{"compound": "H2 adsorbed on the (0001) face of ruthenium with an existing adlayer of 2.5 acac/nm²", "system": "1.59 nm² cell, acac: acetylacetonate", "method": "rev-vdW-DF2", "shortest H–Ru bond length between adsorbate and surface [Å]": 1.74, "r(H–H) within the adsorbate [Å]": 0.92}
{"compound": "H2/RuSi(110) (CsCl-type, Ru/Si-terminated)", "method": "rev-vdW-DF2", "shortest H–Ru bond length between adsorbate and surface [Å]": 1.75, "r(H–H) within the adsorbate [Å]": 0.89}
{"compound": "Ru(EtCp)2 adsorbed on bare RuO2(110)", "system": "coverage 0.85 per nm², intact", "method": "rev-vdW-DF2", "shortest bond from adsorbate H to surface Ru [Å]": 1.96}
{"compound": "clean RuAl(110) with adsorbed CH4", "system": "non-dissociative adsorption, θ = 1.00 nm⁻²", "method": "r2SCAN+rVV10", "shortest bond from adsorbate H to surface Ru [Å]": 2.12, "largest change in C-H bond length on adsorption [Å]": 0.028}